DFT results

Compound; Space group; Case; Theory; Atomic volume [Å³/atom]
tetragonal O₆RuSr₂Ti; #87; -; DFT-PBEsol; 11.8
tetragonal GeHf₄O₁₆Si₂Sn; #115; under uniaxial strain of +1.6% in the [001] direction; MACE-MPA-0 (machine-learned potential); 11.9